First-principles data

Task: estimate the WC result for the (100) surface of TiRuO4 (Cmmm) (12.9 Å film) (remark: doubtful: it includes the strain energy of another functional's geometry).
Answer: γ_surf 1.12 J/m^2

Q: What does PET-OMAD-S (machine-learned potential) give for the (110) face of CuAgTi₂ (P4mm, tetragonal) (8.9-Å-thick slab)?
A: The γ_surf is 1.84 J/m^2.

In the lab, ZrO2 (tetragonal, P42/nmc) shows a mean surface energy of 0.9 J/m² (powder, nanostructure, surface enthalpy, nanocrystalline, area from XRD crystallite size, oxide melt solution calorimetry).
Q: What does PBE give for the (100) face of t-ZrO₂ (3.6-Å-thick slab)?
A: The γ_surf is 0.76 J/m^2.

Task: estimate the LDA result for the (100) face of AlCuAg (Imm2, orthorhombic) (9.1-Å-thick slab) (remark: doubtful: it includes the strain energy of another functional's geometry).
Answer: γ_surf 1.65 J/m^2